At the r2SCAN level, an O atom (bonded to 2 In and 2 Ga; to 1 In and 2 Ga without the defect; 3.53 Å from the defect) at an O vacancy (charge +2; the missing O was bonded to 2 In, 1 Ga and 1 Zn; nearest metals In at 2.0 Å, Zn at 2.1 Å, Ga at 2.3 Å, In at 2.8 Å and In at 2.8 Å) in InGaZnO<sub>4</sub> quenched into the amorphous state at 3 K ps⁻¹ (remark: not checked against measurements; a learned potential made the glass; includes a lasting rearrangement of the glass; without the cell's charged background, about 0.2 eV higher per unit of positive charge; with the core hole its sign may differ) shows a ΔE<sub>B</sub>(O 1s, initial state) with respect to the pristine-film O average of 0.19 eV and an initial-state chemical shift of the O 1s XPS binding energy from the same atom's defect-free value of -0.02 eV.